delafossite silver indium oxide in #166, -1.2% biaxial strain in the (10-10) plane by PET-OMAD-S (machine-learned potential) → ΔE vs. the undeformed cell 3.345 meV atom⁻¹, half-trace of the in-plane stress tensor (compression negative) -3.093 GPa
HfZr3O8 in Amm2, +3% biaxial strain in the (001) plane, other dimensions held by PET-MAD-S 1.6 (machine-learned potential) → ΔE vs. the undeformed cell 35.49 meV atom⁻¹, half-trace of the in-plane stress tensor (compression negative) 15.84 GPa
Ni3GeSi2 in #11, +1% biaxial strain in the (001) plane by PET-OMat-S (machine-learned potential) → ΔE vs. the undeformed cell 1.839 meV atom⁻¹, half-trace of the in-plane stress tensor (compression negative) 2.396 GPa
RhCo3Pt in #160, +1.6% biaxial strain in the (0001) plane by MACE-MPA-0 (machine-learned potential) → ΔE vs. the undeformed cell 9.007 meV atom⁻¹, half-trace of the in-plane stress tensor (compression negative) 6.693 GPa
PtPdCo2Si4 in #6, -1% uniaxial strain along [010] by DFT-PBEsol (remark: doubtful: it includes the strain energy of another functional's geometry) → ΔE vs. the undeformed cell -0.341 meV atom⁻¹
Tl6Sb5Bi in P-4m2, -2% uniaxial strain along [100] by SevenNet-0 (machine-learned potential) → ΔE vs. the undeformed cell 1.026 meV atom⁻¹, applied uniaxial stress (σ > 0 for tension) -0.402 GPa
Ti2Sn in P63/mmc, +1% biaxial strain in the (0001) plane by PET-OMat-S (machine-learned potential) → ΔE vs. the undeformed cell 3.258 meV atom⁻¹, half-trace of the in-plane stress tensor (compression negative) 2.746 GPa
TiNiSi2 in #123, +2% uniaxial strain along [001] by MACE-MPA-0 (machine-learned potential) → ΔE vs. the undeformed cell 2.549 meV atom⁻¹, applied uniaxial stress (σ > 0 for tension) 3.341 GPa